Simulation summary

monoclinic BaMg11Zn (space group C2/m)
functional: HSE
mean density of states in a window of roughly ±0.4 eV centred on EF: 0.390 states/eV per atom

tetragonal RbK2NbO4 (space group I-42m)
functional: HISS
remark: doubtful
hole conductivity effective mass (directional harmonic mean): 3.557 mₑ